DFT results

ordered Mg0.125Zn0.875InAlO4 (No. 42) | r²SCANh | magnetic moment: 0.0 Bohr magnetons per atom
Co47Ga16Sb (Fmm2) | r²SCAN | modulus of rigidity: 85 GPa | modulus of elasticity: 220 GPa
Zr24RuW7N48 (Cm) | HSE06 | theoretical bandgap energy: 1.7 eV
Ba3ZnNb2O9 (barium zinc niobium oxide) (No. 164) | r²SCAN | ρ: 6.50 g/cm³ | decomposition energy (negative if stable): -24 meV per atom | E_coh per atom: 6.08 eV atom⁻¹; vs measured: density = 6.511 g/cm³ (1:2 ordered hexagonal perovskite, theoretical density from lattice parameters)